formula & space group & functional & me* [m₀] \\
\hline
Al1 La2 O6 Y1 & #123 & DFT-LDA & 0.69 \\